| compound | space group | method | m_e* [m₀] |
|---|---|---|---|
| C13H4O2S5 | P-1, triclinic | r2SCAN+rVV10 | 4.70 |
| Cs2Mo3O9(SeO3) | P6_3, hexagonal | r²SCAN | 8.70 |
| YAgO2 | R-3m, rhombohedral | r²SCAN | 0.65 |
| NaYF4 (sodium yttrium fluoride) | P4/mmm, tetragonal | r²SCAN | 0.75 |